Simulation summary

* hexagonal SrCu2Sn (10-10) surface (P63/mmc), 7.6 Å thin film: rev-vdW-DF2 (remark: doubtful) density of states within about 0.2 eV of the Fermi level 0.586 states/eV per atom